Calculated properties

HSE12s run on rhombohedral RbInBiH in R3m finished: effective mass of electrons = 0.04 m_e
DFT-r2SCAN run on rhombohedral MgCN2 (magnesium carbodiimide) in R-3m, -0.5% biaxial strain in the (11-20) plane (remark: doubtful) finished: effective mass of electrons = 0.95 m_e
DFT-PBEsol run on orthorhombic ordered Cd0.5Hg0.5S in Pna2_1, +0.75% biaxial strain in the (001) plane (remark: doubtful: the gap is so narrow that the bands may be inverted) finished: effective mass of electrons = 0.04 m_e
MGGAC run on tetragonal Y2SiWO8 in I-4 finished: effective mass of electrons = 2.34 m_e